Computed values

Formula & System & Method & Remark & Polarization switching barrier [meV per formula unit] & ΔE(reversed − initial), same dopant site occupancy [meV per formula unit] & P$_s$ along c (ΔP/2) [μC/cm2] \\
\hline
polar orthorhombic (Pca21) ZrO2 with Nd on 6.25% of the cation sites and compensating vacancies on 1.56% of the O sites & (111) film at +2% biaxial strain, one quasi-random Zr30Nd2O63 cell, uniform polarization reversal with oxygen crossing the cation planes, through Pbcm & r2SCAN & not checked against measurements & 149.1 & -0.8 & 72.3 \\